DFT results

* beta-Si3N4 (P63/m, No. 176), nearest-neighbor H_i–Ti_Si pair, charge -2, spin 1/2, about Cs symmetry, nucleus: N with 2 Si at 1.67 Å and 1 Ti at 1.93 Å, 1.93 Å from the atom with the most spin: r2SCAN on HSE06 geometries quadrupole coupling eQVzz/h of ¹⁴N 1.49 MHz, net spin on the atom (in its Voronoi cell) -0.003 electrons
* 2H-AlN, point defect C_i, charge +3, spin 1/2, about C3v symmetry, nucleus: N with 1 C at 1.47 Å and 3 Al at 1.94 to 2.01 Å, 1.47 Å from the atom with the most spin, mean of 3 alike: r2SCAN on HSE06 geometries (remark: this charge is never the stable one; a lower, rearranged state exists) quadrupole coupling eQVzz/h of ¹⁴N 3.54 MHz, net spin on the atom (in its Voronoi cell) 0.088 electrons
* α-GaN, point defect V_Ga, charge 0, spin 3/2, about C3v symmetry, nucleus: N with 3 Ga at 1.92 Å, with the most spin, mean of 4 alike: r2SCAN on HSE06 geometries quadrupole coupling eQVzz/h of ¹⁴N 2.74 MHz, net spin on the atom (in its Voronoi cell) 0.654 electrons
* sinoite (Si2N2O), point defect V_O, charge -1, spin 1/2, about C1 symmetry, nucleus: N with 3 Si at 1.72 to 1.79 Å, 1.79 Å from the atom with the most spin: r2SCAN on HSE06 geometries quadrupole coupling eQVzz/h of ¹⁴N -2.16 MHz, net spin on the atom (in its Voronoi cell) 0.029 electrons